Calculated properties

wurtzite GaN [P63mc], interstitial Ni, charge +1, spin 1/2, about Cs symmetry by PBEsol on HSE06 geometries => net spin on all the Ga atoms 0.03 electrons, net spin on all the N atoms 0.29 electrons, net spin on all the Ni atoms 0.68 electrons
IGZO (InGaZnO₄) [P2/m], Se_O, q = +3, S = 1/2, roughly C1 symmetry, O position (first shell 1 Ga + 3 In, d_avg = 2.15 Å), row-type Ga/Zn arrangement by r²SCAN on HSE06 geometries (remark: this charge is never the stable one) => net spin on all the Ga atoms 0.01 electrons, net spin on all the In atoms 0.04 electrons, net spin on all the O atoms 0.50 electrons, net spin on all the Se atoms 0.44 electrons, net spin on all the Zn atoms 0.00 electrons
beta-gallium(III) oxide, Ti_Ga–v_Ga, charge 0, spin 1, on the Ga site with 4 O at a mean 1.84 Å and the Ga site with 4 O at a mean 1.84 Å, about C2h symmetry by r²SCAN on HSE06 geometries => net spin on all the Ga atoms -0.04 electrons, net spin on all the O atoms 2.04 electrons, net spin on all the Ti atoms 0.00 electrons